[r²SCAN+rVV10 on r²SCAN geometries] Si(111) with a monolayer of F in on-top sites (one per top-layer Si), recoil ejection of Si from the surface, outward kick perpendicular to the surface on the Si atom (4 Si-Si surface bonds, 2.36 Å below the top atom), 1.15 nm² supercell at 0 K (remark: the same calculation in r2SCAN missed its lab check on differences between elements' cohesive energies): energy cost of removing a neutral silicon atom with all atomic positions fixed = 9.23 eV